Calculated properties

[optB88-vdW//rev-vdW-DF2] the reaction SiClCH3* → CH3* + SiCl* on Co(0001) (remark: the same calculation in rev-vdW-DF2 missed its lab check): intrinsic activation energy of the surface step, from the adsorbed reactant = 0.88 eV
[B2GP-PLYP-D3(BJ)//ωB97X-D3(BJ)] gas-phase dissociative ionization e⁻ + C3H8 → nPr + H⁺ + 2 e⁻, parent molecule: propane (remark: this method's mean absolute error is over its lab check's limit): minimum energy thermochemically required for the reaction at 0 K = 17.78 eV
[r²SCAN+rVV10] amorphous HfO2 with an initial OH coverage of 6.7 nm⁻², after substitution of 3.3 OH/nm² by Br, 1.20 nm² slab cell (remark: a rebuilt layer, which a real surface needn't reach; one patch of a glass that a learned potential made): number of broken back bonds per cell = 1
[rev-vdW-DF2//r²SCAN+rVV10] Ge(OMe)4 adsorbed on α-cristobalite SiO2(101) with 4.9 single silanols per nm², non-dissociative adsorption, θ = 0.61 nm⁻² (remark: the same calculation in r2SCAN+rVV10 missed its lab check): adsorbate binding energy E_b (more negative = stronger binding) = -1.00 eV
[DFT-r2SCAN] amorphous In-Ga-Zn oxide (In:Ga:Zn = 5:1:6), In atom (bonded to 5 O; 3.75 Å from the defect) at an O vacancy holding two H (charge +2; as one H on metal and a hydroxyl; the missing O was bonded to 1 In, 1 Ga and 1 Zn; nearest metals Zn at 1.7 Å, Ga at 2.0 Å, In at 2.8 Å, Zn at 3.3 Å and Zn at 3.3 Å) (remark: such values missed their lab check, which had only other elements; a learned potential made the glass): indium-115 quadrupolar coupling C_Q = -225 MHz, electric field gradient asymmetry parameter = 0.81
[HISS] monoclinic zirconium oxide (space group P21/c, #14), Re incorporated on the Zr sublattice, total spin moment of 2 μB in the +1 charge state and 3 μB in the 0 charge state (remark: a lower electronic state was found; the host also self-traps holes; such values missed their lab check): vertical PL energy, valence band hole captured by the defect at q = 0 = 1.84 eV, Franck-Condon photoionization energy for hole release from charge +1 = 5.15 eV
[r²SCAN+rVV10] orthorhombic AsGeSe (space group Pnna, #52), interstitial C atom (remark: the spin is unsure; a lower state may be missing): number of unpaired electrons per defect of charge +1 = 1, number of unpaired electrons per defect of charge 0 = 0.0, number of unpaired electrons per defect of charge -1 = 1, number of unpaired electrons per defect of charge -2 = 0.0, C site-projected magnetic moment inside the PAW augmentation sphere, defect charge +1 = 0.01 μB, C site-projected magnetic moment inside the PAW augmentation sphere, defect charge -1 = -0.01 μB
[DFT-PBEsol] Nb at the Mo(110)/bcc Ta(110) coincidence interface, one solute atom per 0.63 nm², with Ta strained 1.1% and 1.1% to fit a 9:8 surface-cell match at 19.5° rotation (remark: not checked against measurements; an idealized interface, with no sites tried inside the Ta; an atom of the conductor has entered the other material): E_seg at the most favorable segregation site, relative to a substitutional site in bulk Mo (negative if bound) = 0.06 eV